When the (V$_{\mathrm{O}}$–Y$_{\mathrm{Hf}}$) defect complex in ordered Hf$_{0.5}$Zr$_{0.5}$O$_{2}$ (Pc) (an ordered alloy) is calculated with HSE06 (remark: the host may rearrange around Y_Hf(+1)), the pairing energy (Fermi level at the host's own trapped hole's level, positive if bound) is 0.28 eV.